DFT results

r²SCAN predicts that Sc3IrGa2Al3 (space group P-62m) has a real dielectric function ε_1(633 nm) of 9.3 and an imaginary part of the dielectric function at 633 nm of 25.